Simulation summary

| compound | symmetry | system | theory | remark | result |
|---|---|---|---|---|---|
| H4Li4Rh (001) | #87 | 6.0 Å thick | PBEsol | - | density of states within about 0.2 eV of the Fermi level 0.184 states/eV per atom |
| AuSn2 | #139 | - | PBEsol | - | density of states within about 0.2 eV of the Fermi level 0.345 states/eV per atom |
| D022 Ni3V (100) | #139 | 7.0 Å thick | PBEsol | - | density of states within about 0.2 eV of the Fermi level 1.219 states/eV per atom |
| L10 PtZn (110) | #123 | 6.1 Å thick | PBE | - | density of states within about 0.2 eV of the Fermi level 0.387 states/eV per atom |
| B27-titanium monoboride (001) | - | 6.7 Å thick | LDA | - | density of states within about 0.2 eV of the Fermi level 0.810 states/eV per atom |
| AlPt | #123 | - | PBE | - | density of states within about 0.2 eV of the Fermi level 0.347 states/eV per atom; mean Fermi velocity 8.791 10⁵ m/s |
| pyrite-type nickel disulfide (001) | #205 | 5.5 Å thick | r²SCAN | - | density of states within about 0.2 eV of the Fermi level 0.425 states/eV per atom |
| rocksalt thorium monosulfide (110) | - | 8.0 Å thick | r2SCAN+SOC | doubtful | density of states within about 0.2 eV of the Fermi level 1.118 states/eV per atom |
| C3HfNbTa | #107 | - | PBE | - | density of states within about 0.2 eV of the Fermi level 0.320 states/eV per atom; shear modulus (Hill average) 204.8 GPa; Young's modulus (Hill average) 496.6 GPa; elastic constant C11 543.8 GPa; elastic constant C12 203.3 GPa; elastic constant C13 115.3 GPa |
| Al3CuTi (11-20) | #156 | 8.3 Å thick | PBE | - | density of states within about 0.2 eV of the Fermi level 0.702 states/eV per atom |
| HfVTe4 | P2/m | - | LDA (VWN) | - | density of states within about 0.2 eV of the Fermi level 0.579 states/eV per atom; spin polarisation near the Fermi level 51.57 %; largest spin moment on one atom 1.226 μB |
| CoCu2 (001) | #139 | 22.5 Å thick | PBE | - | density of states within about 0.2 eV of the Fermi level 0.848 states/eV per atom; spin polarisation near the Fermi level -61.45 %; largest spin moment on one atom 1.674 μB |
| Bi2MnV (11-20) | #164 | 8.4 Å thick | PBE | - | density of states within about 0.2 eV of the Fermi level 0.762 states/eV per atom; spin polarisation near the Fermi level 43.94 %; largest spin moment on one atom 3.703 μB |
| Zr4CN3 | C2/m | - | rVV10 | - | density of states within about 0.2 eV of the Fermi level 0.293 states/eV per atom |
| ordered NiGe0.5Si0.5 | #11 | - | LDA | - | density of states within about 0.2 eV of the Fermi level 0.268 states/eV per atom |
| C54 TiSi2 | Fddd | (010) surface, 12.3 Å film | LDA | - | density of states within about 0.2 eV of the Fermi level 0.509 states/eV per atom |
| ordered Zr1.5Ti0.5N | #38 | - | r²SCAN | - | density of states within about 0.2 eV of the Fermi level 0.463 states/eV per atom |
| TiW | Cmmm | - | PBE+rVV10L | - | density of states within about 0.2 eV of the Fermi level 1.406 states/eV per atom; mean Fermi velocity 3.967 10⁵ m/s |
| CaMnSn (100) | #129 | 4.4 Å thick | r²SCAN | not the ground state | density of states within about 0.2 eV of the Fermi level 0.697 states/eV per atom; spin polarisation near the Fermi level -31.73 %; largest spin moment on one atom 4.064 μB |
| GaInLi3 (11-20) | #160 | 4.6 Å thick | PBEsol | doubtful | density of states within about 0.2 eV of the Fermi level 0.368 states/eV per atom |
| 4H-Ag | P63/mmc | (0001) surface, 16.5 Å film | PW91 | - | density of states within about 0.2 eV of the Fermi level 0.285 states/eV per atom |
| B2CoFe | #31 | - | PBE | - | density of states within about 0.2 eV of the Fermi level 0.614 states/eV per atom; spin polarisation near the Fermi level -68.25 %; largest spin moment on one atom 1.147 μB |
| Si4TaW (100) | #65 | 9.1 Å thick | PBE | - | density of states within about 0.2 eV of the Fermi level 0.516 states/eV per atom |
| calcium carbide (001) | #63 | 9.5 Å thick | LDA | - | density of states within about 0.2 eV of the Fermi level 0.106 states/eV per atom |